Compound & System & Functional & Remark & Formation energy at the electrode's Fermi level (against fcc Al and N2 molecules) [eV] \\
\hline
Al on N's site in a stack of amorphous HfO2 between TiN(111) electrodes with 5.2 more O per nm² & in the electrode's outer plane at interface 1, at a site bonded to 6 Ti, 8.6×10¹³ per cm² & PBEsol & one site in one model; the defect moves or rebonds away from this site; includes a wider rearrangement of the stack; not checked against measurements & 5.55 \\